Calculated properties

WIrO5 (Amm2, No. 38), N atom occupying an O lattice site (N_O) (next to 2 Ir and 1 W), 1 of 20 replaced / GGA-PBEsol (remark: doubtful) / substitution energy 2.39 eV
B4NP2As (Cm, No. 8), Si atom occupying a B lattice site (Si_B) (next to 3 As and 1 P), 1 of 16 replaced / HSE06 (remark: doubtful: it includes the strain energy of another functional's geometry) / substitution energy 3.32 eV
ZnYMg (P31m, No. 157), Al atom occupying a Mg lattice site (Al_Mg), 1 of 9 replaced / HSE06 (remark: doubtful: it includes the strain energy of another functional's geometry) / substitution energy -0.57 eV
NiPt5As (Pmmm, No. 47), Sn atom occupying an As lattice site (Sn_As), 1 of 4 replaced / r²SCAN (remark: doubtful: the run may have ended in a false, metastable or unconverged electronic or spin state) / substitution energy -0.25 eV
Ru2MoZr3Si3 (Cm, No. 8), Hf atom occupying a Zr lattice site (Hf_Zr) (site 1 of 2), 1 of 9 replaced / rMS-RPBEl (remark: doubtful: it includes the strain energy of another functional's geometry) / substitution energy 0.05 eV
CdAs2 (I4122), Pt substituting for Cd, 1 in 8 / r²SCAN / substitution energy 0.94 eV
Ga3In2As3Sb2 (Cm, No. 8), Sn atom occupying an As lattice site (Sn_As) (site 1 of 3), 1 of 9 replaced / GGA-PBEsol (remark: doubtful) / substitution energy 0.89 eV
corundum-type diindium trioxide, Be atom occupying an In lattice site (Be_In), 1 of 12 replaced / MACE-MPA-0 (machine-learned potential) / substitution energy 0.47 eV
CaSr5O6 (C2/m, No. 12), P atom occupying an O lattice site (P_O) (site 2 of 2), 1 of 24 replaced / r2SCAN+D3(BJ) / substitution energy 6.67 eV
TaRuCoAl (F-43m), Ga substituting for Al, 1 in 8 / SevenNet-l3i5 (machine-learned potential) / substitution energy 0.97 eV
Si4CGe3 (Pmm2), N substituting for C, 1 in 4 / PET-OMAD-S (machine-learned potential) / substitution energy -1.59 eV
ZrSe2 (Pca21), Cl substituting for Se (4-fold site), 1 in 16 / r²SCAN / substitution energy 0.07 eV